NaCaYCl6 in R3, element: Na, temperature: 600, vacancies: 2 by PET-MAD, by classical dynamics (remark: an upper limit) -> log₁₀ D*(Na) (value or upper bound, 600 K, 2% Na vacancies, uMLIP MD) -7.78 cm²/s, log₁₀ Na-ion conductivity (or upper bound) at 600 K with 2% Na vacancies from MD with a universal interatomic potential -3.73 S/cm
4H polytype of SiC containing 10^20.5 Al dopant atoms/cm³ after growth at 2200 °C with anion share 0.8 by VASP (PBEsol) -> log10 hole carrier concentration (cm-3) 20.50, log₁₀ of the solubility C_sol in cm⁻³ 20.68, supersaturation of the dopant -0.176 eV